Computed values

Within PET-OMat-S (machine-learned potential), a neutral vacant Si site (next to 6 Ni, 1 Ru and 6 Si) in Ni<sub>3</sub>RuSi<sub>4</sub> (space group R3, rhombohedral) (32-atom supercell, referenced to the pure elements) is found to have a defect formation energy of 0.2 eV.
A neutral vacant Pd site (site 5 of 5) in In<sub>3</sub>Pd<sub>12</sub>W (space group P4/mmm, tetragonal) (32-atom supercell, referenced to the pure elements) was studied in HSE (remark: doubtful: it includes the strain energy of another functional's geometry), where its defect formation energy equals 1.4 eV.
A neutral Ni vacancy in Pt4Ni (space group I4/m) (30-atom cell, Pt-rich) was studied in r²SCAN (remark: doubtful), where its defect formation energy equals 0.8 eV.
Neutral Y on the In site in In<sub>3</sub>Au<sub>2</sub>PtY<sub>3</sub> (space group P31m, trigonal) (27-atom supercell, referenced to the pure elements) was studied in r²SCAN+D3(BJ)-ATM, where its defect formation energy equals 0.5 eV.
Within r²SCAN, a neutral O vacancy (4-fold site) in CsFeMo2O8 (space group P-3) (36-atom cell, from the pure elements) (remark: not the ground state; doubtful) is found to have a defect formation energy of 4.5 eV.
Within r²SCAN, a neutral Pt-on-Au antisite in Sr2Pt3AuSi4 (space group P-4m2) (40-atom cell, from the pure elements) is found to have a defect formation energy of -1.2 eV.
Within r²SCAN, neutral Ru on the Ga site (11-fold site) in Ga<sub>5</sub>RuHf (space group P4/mmm, tetragonal) (28-atom supercell, referenced to the pure elements) is found to have a defect formation energy of 0.6 eV.
Within r²SCAN, a neutral vacant Zr site (13-fold site) in In<sub>2</sub>PdPt<sub>2</sub>Zr<sub>3</sub>Mg (space group Cm, monoclinic) (27-atom supercell, referenced to the pure elements) is found to have a defect formation energy of 2.7 eV.
A neutral Mo-on-Re antisite (next to 6 S) in MoReS3Se (space group Cm) (24-atom cell, from the pure elements) was studied in r²SCAN+rVV10+SOC (remark: doubtful: it includes the strain energy of another functional's geometry), where its defect formation energy equals -1.9 eV.
Within GGA-PBEsol, neutral Cr on the Mo site (site 2 of 2) in RuCrMo<sub>2</sub>N<sub>4</sub> (space group P3m1, trigonal) (32-atom supercell, referenced to the pure elements) is found to have a defect formation energy of 0.0 eV.
Neutral Ba on the Sr site in Ag<sub>2</sub>SrBa<sub>2</sub> (space group P4/mbm, tetragonal) (30-atom supercell, referenced to the pure elements) was studied in optB88-vdW (remark: doubtful: it includes the strain energy of another functional's geometry), where its defect formation energy equals 0.1 eV.
Within GGA-PBEsol, a neutral Th vacancy (next to 3 N and 1 O) in Th2NAsO (space group P3m1) (30-atom cell, from the pure elements) is found to have a defect formation energy of 10.1 eV.
Neutral Mg on the Pt site (site 1 of 3) in AlPt<sub>5</sub>Mg<sub>4</sub> (space group P4/mmm, tetragonal) (40-atom supercell, referenced to the pure elements) was studied in PET-OMat-S (machine-learned potential), where its defect formation energy equals 1.6 eV.
A neutral vacant Al site (site 2 of 4) in Al<sub>8</sub>NbHf<sub>3</sub> (space group R3m, rhombohedral) (48-atom supercell, referenced to the pure elements) was studied in HSE (remark: doubtful: it includes the strain energy of another functional's geometry), where its defect formation energy equals 0.9 eV.
Within PET-OMat-S (machine-learned potential), a neutral B vacancy (site 2 of 2) in InAl3B2P6 (space group P1) (24-atom cell, from the pure elements) is found to have a defect formation energy of 0.7 eV.
Within MACE-MPA-0 (machine-learned potential), a neutral vacant Te site (site 3 of 3) in W<sub>3</sub>NbS<sub>5</sub>Te<sub>3</sub> (space group P3m1, trigonal) (36-atom supercell, referenced to the pure elements) (remark: doubtful: it includes the strain energy of another functional's geometry) is found to have a defect formation energy of 0.9 eV.
A neutral Pd vacancy (next to 4 Se and 2 Te) in Pd2TeSe3 (space group Pc) (24-atom cell, from the pure elements) was studied in PET-OMat-S (machine-learned potential), where its defect formation energy equals 0.8 eV.
Within HSE, a neutral La interstitial in Mg2La2Sb2N (space group I4/mmm) (35-atom cell, from the pure elements) (remark: doubtful: it includes the strain energy of another functional's geometry) is found to have a defect formation energy of 3.2 eV.
Within LDA, a neutral vacant O site (site 4 of 4) in ordered Ge<sub>0.5</sub>Si<sub>0.5</sub>O<sub>2</sub> (space group Pc, monoclinic) (24-atom supercell, referenced to the pure elements) (remark: doubtful: it includes the strain energy of another functional's geometry) is found to have a defect formation energy of 3.3 eV.
Within rVV10, a neutral vacant Ta site (site 2 of 2) in ordered TaWS<sub>0.5</sub>Se<sub>3.5</sub> (space group P3m1, trigonal) (48-atom supercell, referenced to the pure elements) is found to have a defect formation energy of 3.2 eV.
Neutral Zn on the Sb site in ZnSrSbF (space group P4/nmm, tetragonal) (32-atom supercell, referenced to the pure elements) was studied in r²SCAN (remark: doubtful), where its defect formation energy equals 2.1 eV.
Within r²SCAN, a neutral Al-on-Nb antisite in MgNbRuAl (space group F-43m) (32-atom cell, from the pure elements) is found to have a defect formation energy of 0.8 eV.
Neutral Ru on the Si site (11-fold site) in Ni<sub>5</sub>Ru<sub>2</sub>Ge<sub>2</sub>Si<sub>2</sub> (space group P3m1, trigonal) (33-atom supercell, referenced to the pure elements) was studied in AM05 (remark: doubtful: it includes the strain energy of another functional's geometry), where its defect formation energy equals 2.8 eV.
A neutral He interstitial in ZrAgKF<sub>6</sub> (space group P312, trigonal) (27-atom supercell, referenced to the pure elements) was studied in r²SCAN, where its defect formation energy equals 0.0 eV.
Within PET-OMat-S (machine-learned potential), a neutral H self-interstitial in CoBaKH<sub>6</sub> (space group F-43m, cubic) (36-atom supercell, referenced to the pure elements) is found to have a defect formation energy of 0.8 eV.
Within HSE, a neutral vacant Pb site (next to 3 S and 3 Te) in Pb<sub>3</sub>S<sub>2</sub>Te (space group P-1, triclinic) (24-atom supercell, referenced to the pure elements) (remark: doubtful: it includes the strain energy of another functional's geometry) is found to have a defect formation energy of 2.4 eV.
Within HSE06+D3(BJ), a neutral vacant S site (6-fold site) in ordered BiSbS<sub>1.5</sub>Te<sub>1.5</sub> (space group C2/m, monoclinic) (30-atom supercell, referenced to the pure elements) (remark: doubtful: it includes the strain energy of another functional's geometry) is found to have a defect formation energy of 2.5 eV.
Neutral S on the Se site (site 2 of 2) in ordered ZnS<sub>0.5</sub>Se<sub>0.375</sub>Te<sub>0.125</sub> (space group Pmm2, orthorhombic) (32-atom supercell, referenced to the pure elements) was studied in SevenNet-0 (machine-learned potential), where its defect formation energy equals -0.2 eV.
Neutral Pd on the Ta site in Pd<sub>6</sub>TaHf (space group P6<sub>3</sub>/mmc, hexagonal) (48-atom supercell, referenced to the pure elements) was studied in GGA-PBEsol, where its defect formation energy equals 0.4 eV.
A neutral Si vacancy (site 4 of 5) in SnSi5C2Ge4 (space group P1) (24-atom cell, from the pure elements) was studied in BEEF-vdW (remark: doubtful: it includes the strain energy of another functional's geometry), where its defect formation energy equals -0.9 eV.
Neutral Sn on the S site (next to 4 Hg and 2 Sn) in HgSn<sub>2</sub>S<sub>3</sub> (space group I4/mmm, tetragonal) (30-atom supercell, referenced to the pure elements) was studied in r²SCAN+SOC (remark: doubtful: it includes the strain energy of another functional's geometry), where its defect formation energy equals -0.2 eV.
A neutral H interstitial in Ba3Mg2Al7 (space group C2/m) (36-atom cell, from the pure elements) was studied in SG4 (remark: doubtful: it includes the strain energy of another functional's geometry), where its defect formation energy equals 0.0 eV.